Formula  Space group  System  Functional  Result
V3Ni2  I4/mmm  -  LDA  DOS within ~0.2 eV of EF 0.932 states/eV per atom
Ba2Pt  R-3m  -  LAK  DOS within ~0.2 eV of EF 0.514 states/eV per atom; average vF 4.368 10⁵ m/s
MoSiB₄  Immm  at the lattice parameters of MoAlB₄  HSE06  DOS within ~0.2 eV of EF 0.214 states/eV per atom
Ta₂Pt₃  I4/mmm  -  r²SCAN  DOS within ~0.2 eV of EF 0.524 states/eV per atom; polycrystalline shear modulus in the Voigt-Reuss-Hill approximation 102.0 GPa; E_VRH 270.0 GPa; C11 436.7 GPa; C12 127.8 GPa; C13 192.3 GPa
hcp Ga  P63/mmc  -  HSE06  DOS within ~0.2 eV of EF 0.365 states/eV per atom; average vF 17.30 10⁵ m/s
BaIr₂Si₂  I4/mmm  -  LDA  DOS within ~0.2 eV of EF 0.262 states/eV per atom
α-tungsten diphosphide  -  -3% equibiaxial strain in (100)  HSE06  DOS within ~0.2 eV of EF 0.173 states/eV per atom; strain energy Es 37.16 meV atom⁻¹; average in-plane stress (tensile positive) -14.43 GPa
Ta₂Se  P4/nmm  +1% equibiaxial strain in (001)  HISS  DOS within ~0.2 eV of EF 0.491 states/eV per atom